First-principles data

bare W(110), reaction Mo(NtBu)2(NMe2)2 → Mo(NtBu)2(NMe2)* + NMe2* (Mo(NtBu)2(NMe2)2 = bis(tert-butylimido)bis(dimethylamido)molybdenum) at a full inhibitor layer of 3-hexyne (bound by hexyne → C6H9* + ½ H2; 3.4 per nm²), less one molecule per cell,, 1.48 nm² cell, gas at 10 Pa by transition-state theory on rev-vdW-DF2//r²SCAN+rVV10 (remark: not checked against measurements; a higher saddle may lie on the way; a product has no bond to the surface, and might desorb; other bonds change too; the inhibitors move aside, over an unknown barrier; with estimated vibrations) → lg(k_rev/s⁻¹), T = 250 °C -16.7